Calculated properties

At the r²SCAN with spin–orbit coupling level, BiCdVO5 (space group Pna21) shows a band gap E_g including spin-orbit coupling (r2SCAN) of 2.86 eV.

According to r2SCAN meta-GGA, La2Ni4Ga5 (space group Fmmm) (remark: metallic, and in good metals electrons carry most of the heat) has a K/G of 2.10, a longitudinal sound velocity v_L of 4.78 km/s, a transverse acoustic velocity of 2.58 km/s, a Debye-averaged speed of sound of 2.88 km/s, a θ_Debye of 333 K and a minimum lattice thermal conductivity of 0.83 W m⁻¹ K⁻¹.

At the r2SCAN meta-GGA level, ZrRhPdCu (space group F-43m) shows an optical reflectivity R at 450 nm of 54 %, an optical reflectivity R at 550 nm of 49 %, an optical reflectivity R at 633 nm of 53 % and an optical reflectivity R at 650 nm of 54 %.

At the r2SCAN meta-GGA level, La2Pd4AuSn3 (space group P-4m2) shows a zz component of the La electric-field-gradient tensor in its principal axis system of -2.96 ×10²¹ V/m², a La quadrupolar asymmetry parameter η_Q of 0.34, an absolute value of the nuclear quadrupole coupling constant of lanthanum of 14.7 MHz and a highest La NQR frequency of 3.12 MHz.